Simulation summary

formula; space group; theory; V/N [Å^3/atom]
KHg2SeBr8; P-1; r2SCAN+rVV10; 33.2